a-InGaZnO₄ at a low density of 4.75 g/cm³, O atom (bonded to 1 In, 1 Ga and 1 Zn; 3.59 Å from the defect) at interstitial H (charge -1; as H on metal; nearest metals In at 1.7 Å, In at 3.0 Å, Ga at 3.2 Å, In at 3.3 Å and Zn at 3.6 Å)
functional: LAK on r2SCAN geometries
remark: such values missed their lab check; a learned potential made the glass; usually not the lowest form at this charge
¹⁷O quadrupole coupling C_Q (eQV_zz/h): -4.64 MHz